{"formula": "rhombohedral MgCd6S7", "sg": "R3m, rhombohedral", "case": "(0001) biaxial strain, ε = +0.75%", "xc": "PET-OMat-S (machine-learned potential)", "E_strained − E_unstrained [meV atom⁻¹]": 0.868, "mean in-plane stress (negative in compression) [GPa]": 0.697}
{"formula": "monoclinic CaMgAg3AuIn2", "sg": "Cm, monoclinic", "xc": "r²SCAN", "near-Fermi-level density of states (DOS, window half-width ≈ 0.4 eV) [states/eV per atom]": 0.306}